{"compound": "magnesium-doped AlAs (F-43m) with a dopant concentration of 3.4×10²⁰ atoms/cm³ (1.56% of the aluminum replaced)", "system": "non-SOC calculation, ordered array of neutral impurities, host at its undoped r2SCAN lattice constants", "method": "LAK on r²SCAN geometries", "remark": "not checked against measurements", "number of valence-band holes per acceptor": 1}